DFT results

## amorphous ternary oxide containing indium and zinc in a mole ratio of 1 to 3, O atom (bonded to 4 Zn at 2.01 to 2.10 Å), quenched sample no. 4, free of defects
r2SCAN results
remark: such values missed their lab check; a learned potential made the glass; the sign means little, as η is near 1
C_Q(¹⁷O): 2.29 MHz
EFG tensor asymmetry: 0.91

## a-SiO2 with an OH site density of 4.1 sites/nm², MoO2Br2 adsorbed on a full inhibitor layer of acetic acid (bound by AcOH + OH* → C2H3O2* + H2O; 3.4 per nm²), less one molecule per cell,, supercell area of 1.45 nm²
HSE06-D3(BJ)//r²SCAN+rVV10 results
remark: not checked against measurements; one patch of a glass that a learned potential made; the slab has a lower form
molecular adsorption energy (negative if bound): -0.91 eV

## the reaction Al(C2H5)* → Al* + C2H5* on Al-terminated θ-CuAl2(001)
RPBE//rev-vdW-DF2 results
activation energy (E_a) relative to the adsorbed reactant state: 0.45 eV

## ZnInGaO4 (R3m), Ti on Zn's site
HSE06 results
remark: a further charge may be stable; this method missed its lab check
highest thermodynamically stable charge state: 2 e
lowest stable net charge: 0.00 e

## free-standing (100) slab of monoclinic (P21/c) HfO2 with 12 cation layers, before adsorption
r²SCAN+rVV10 results
remark: not checked against measurements
σ_surf along the 5.18 Å cell vector (tension-positive convention): 0.79 N/m
surface stress in the in-plane direction orthogonal to the 5.18 Å edge of the surface cell (positive values tensile): -0.29 N/m
absolute in-plane shear surface stress parallel to the 5.18 Å cell edge: 0.00 N/m

## a free-standing (101) film of 8 cation layers cut from polar orthorhombic (Pca21) ZrO2, polar axis c, with 1 × (3 O replaced by 2 N) on each face per 37 Å² cell, faces named by its polarization as cut
r²SCAN+rVV10 results
remark: not checked against measurements; the film left that phase as it relaxed, and what it became depends on the search
slab excess energy over the bulk crystal and isolated NH3 and H2O at 0 K, divided by the combined area of both faces: 3.923 J m-2
energy measured from bulk monoclinic (P21/c) and reservoirs of free NH3 and H2O at 0 K: 1169.8 meV per cation
energy of the substituted film plus released H2O minus that of the bare film plus consumed NH3, per 3 O replaced by 2 N: 4.120 eV
E_vac(P+ face) − E_vac(P− face): -0.05 eV

## the gas-phase insertion AlF3 + SiCl2 → Al(SiCl2F)F2
ωB97X-D3(BJ) results
S(products) − S(reactants) at 298 K and 1 bar: -142.4 J/(mol K)
ΔZPVE from reactants to products: 6.1 kJ mol⁻¹

## CCHCCHCH(C)O* → CCHCCCH(C)O* + H* on Ru(10-15)
optB88-vdW//rev-vdW-DF2 results
remark: not checked against measurements
energy change of the surface reaction, each species adsorbed on its own: 0.27 eV

## a-InGaZnO (In:Ga:Zn = 3:1:2), O atom (bonded to 2 In and 2 Zn; 3.67 Å from the defect) at an O vacancy (charge 0; the missing O was bonded to 2 In and 2 Zn; nearest metals Zn at 1.7 Å, In at 2.0 Å, Zn at 2.3 Å, In at 2.5 Å and In at 3.2 Å)
r2SCAN results
remark: such values missed their lab check; a learned potential made the glass; it may ionize in a larger cell
C_Q(¹⁷O): 3.01 MHz
EFG tensor asymmetry: 0.19

## Si0.5Ge0.5(100)-(2×1), with one H on each dimer atom, etch step (*GeH)(*Si)2SiH + HF(g) → (*GeH)(*Si)SiHF + *SiH (HF breaking the Si-Si back bond), at the Si that starts bonded to H at 1.49, Si at 2.35, Si at 2.36 and Ge at 2.46 Å, whose 2.36 Å bond breaks, 1.22 nm² cell
transition-state theory on HSE06-D3(BJ)//r²SCAN+rVV10 with a ωB97M-V cluster correction results
remark: r2SCAN+rVV10 missed its lab check on barriers; one random arrangement of the alloy
log10 of the forward rate per vacant site (s⁻¹) from the gas at a reactant partial pressure of 1 Torr and 25 °C: -22.5
log10 of the forward rate per vacant site (s⁻¹) from the gas at a reactant partial pressure of 1 Torr and 250 °C: -11.4
log10 of the forward rate per vacant site (s⁻¹) from the gas at a reactant partial pressure of 1 Torr and 600 °C: -5.4
log10 of the rate constant in s⁻¹ for reaction from the adsorbed state at 25 °C: -16.5
log10 of the rate constant in s⁻¹ for reaction from the adsorbed state at 250 °C: -4.3

## amorphous ternary oxide containing indium and gallium in a mole ratio of 3 to 1, In atom (neighbours O at 2.09, 2.13, 2.19, 2.28, 2.36 and 2.38 Å; nearest metal In at 3.10 Å; 4.92 Å from the defect) at an O vacancy (charge +1; the missing O was bonded to 1 In and 2 Ga; nearest metals Ga at 1.7 Å, In at 2.1 Å, Ga at 2.1 Å, Ga at 3.2 Å and In at 3.2 Å)
LAK on r²SCAN geometries results
remark: a learned potential made the glass; this form is never the stable one in HSE06
l = 0 component of the spin population in the atom's PAW augmentation sphere: 0.003 electrons
l = 1 projected spin population in the atom's PAW augmentation sphere: 0.002 electrons
d-projected spin population within the atomic PAW sphere: 0.000 electrons

## reaction cyclo[CH(Si)CHCHCHCH]* → (Cp)* + Si* on Si-terminated MnP-type RhSi(011) (axes b < a < c)
harmonic transition-state theory on rev-vdW-DF2 results
remark: this method missed its lab check on barriers
log10 k_fwd (s⁻¹) at 200 °C: 9.9
log10 k_fwd (s⁻¹) at 300 °C: 10.5
log10 k_fwd (s⁻¹) at 400 °C: 11.0
log10 of the reverse rate coefficient in s⁻¹ per surface site at 300 °C, for unit coverages of the reacting species: 9.0

## reaction in which OH⁻ cleaves the P–F bond of [PH(O)2-F]⁻ dissolved in water, direct mechanism with no adduct intermediate, 3 additional explicit waters, etchant concentration 1 mol/L
DLPNO-CCSD(T)/CBS//B3LYP-D4 plus ωB97M-V/SMD solvation results
remark: this method missed its lab check; continuum solvation is poor at so high a charge
maximum Gibbs energy rise from the reactants or any minimum to a later transition state at 25 °C: 90.2 kJ mol⁻¹
log10 of the reaction rate per bond in 1/s from the Eyring equation at 25 °C with 1 M etchant: -3.0

## interstitial Zn in a-SiCN:H with 39 at.% H, E_F = E_g/2 above the VBM
HSE06 on r²SCAN geometries results
remark: not checked against measurements; the glass is a bond-switching model; no lower charge was tried
equilibrium charge state: 0.00 e

## the reaction CH3OH* → CH3* + OH* on Si-terminated tetragonal MoSi2(112)
harmonic transition-state theory on RPBE//rev-vdW-DF2 results
log10 k_fwd (s⁻¹) at 200 °C: 6.8
log10 k_fwd (s⁻¹) at 300 °C: 8.2
log10 k_fwd (s⁻¹) at 400 °C: 9.1
log10 of the reverse rate coefficient in s⁻¹ per surface site at 300 °C, for unit coverages of the reacting species: -12.7
reactive sticking coefficient at 300 °C (log10): -6.8

## amorphous Ta2O5 with 4.7 OH per nm², reaction EtOH → OEt* + H* (by O-H scission; EtOH = ethanol), 1.27 nm² cell
r²SCAN+rVV10 results
remark: this method missed its lab check on barriers; a lower path may exist; one patch of a glass that a learned potential made; the slab has a lower form
activation barrier relative to the adsorbed state: 0.74 eV
apparent barrier (transition state vs. separated reactants): -0.46 eV